Calculated properties

compound; symmetry; case; expt.; theory; calculated smallest direct gap [eV]
monoclinic CdLi2O4Si; C2/m; -; -; LDA; 2.677
orthorhombic O6Si2Sn; C222; -; -; HSE06; 4.943
rutile TiO2; P42/mnm; +2.4% biaxial strain in the (001) plane; unstrained TiO2 (rutile, P42/mnm): smallest direct gap 3.2 eV; GW (G₀W₀@PBEsol); 3.347
monoclinic Cd3O8Sn3Zn2; C2; -; -; r2SCAN; 1.282